Calculated properties

Formula & Case & Functional & Remark & Binding energy (positive if bound) relative to 3 separate atoms of interstitial H 6.5 Å into the Si (Fermi level at the VBM of Si) [eV] & Binding energy (positive if bound) relative to 3 separate atoms of interstitial H 6.5 Å into the Si (Fermi level at mid-gap of Si) [eV] \\
\hline
a Si vacancy with added 3 H near the interface of HfO2/SiO2 on Si(001) & 3.0 Å into the Si from interface 1, the upper (001) face of Si against SiO2 & HSE06 & one site in one model; a nearby site is lower; a lower state of another sort isn't counted; not checked against measurements & 5.10 & 6.67 \\